Calculated properties

| compound | symmetry | system | theory | result |
|---|---|---|---|---|
| InAlO3 | Pnma | - | HSE06 | computed minimum direct energy gap 4.21 eV; D_calc 6.47 g/cm3; formation energy ΔEcp relative to the most competing phases 60 meV atom⁻¹ |
| HgAs2S4 | P2_1/c | - | HSE06 | computed minimum direct energy gap 2.94 eV; computed Eg^SOC 2.84 eV |
| TiSnO2 | P21 | - | r2SCAN+U+rVV10 | computed minimum direct energy gap 0.16 eV |
| TiSiOF6 | P2_1/c | - | r2SCAN+rVV10 | computed minimum direct energy gap 3.77 eV |
| pyrochlore Cd2Ru2O7 | - | - | HSE06 | computed minimum direct energy gap 1.57 eV; D_calc 6.92 g/cm3; formation energy ΔEcp relative to the most competing phases -44 meV atom⁻¹ |
| Ru2VO4F2 | P2_1/c | - | r2SCAN+U | computed minimum direct energy gap 0.34 eV |
| SrLaFeMoO6 | P2_1/m | - | r2SCAN+U | computed minimum direct energy gap 0.82 eV |
| Bi2MgSnO8 | Imm2 | - | HSE06 | computed minimum direct energy gap 0.91 eV |
| ZnAl2TiS6 | Imma | spin polarisation off | r2SCAN+rVV10 | computed minimum direct energy gap 1.05 eV |
| SrBiNbO5 | Pca2_1 | - | r2SCAN | computed minimum direct energy gap 2.50 eV |
| Zn6Fe10S21 | P1 | - | HSE06 | computed minimum direct energy gap 1.34 eV |
| Si3O4N2H2 | I-42d | - | HSE06 | computed minimum direct energy gap 5.80 eV |